DFT results

Within r2SCAN+rVV10, MnInNO (space group Pmc21) (on the lattice of MgInNO) is found to have a computed energy gap of 0.00 eV.